Calculated properties

With HSE06+D3, we obtain for Bi<sub>2</sub>Sb<sub>4</sub>SeTe<sub>8</sub> (Cm) an average layer spacing d<sub>avg</sub> of 10.28 angstrom.